First-principles data

PtIr2Al6 [Pmmm] (-1% biaxial strain in the (001) plane) was studied in PET-OMAD-S (machine-learned potential), where its V/N equals 17 Å³/atom. Within GGA-PBE, GeSi7 [R3m] is found to have a computed band gap of 0.5 eV. Within GGA-PBE, Hf4C3N [Cmmm] is found to have a computed band gap of 0.0 eV. Within r2SCAN meta-GGA, InGaAl4N6 [Cm] is found to have a computed band gap of 2.8 eV.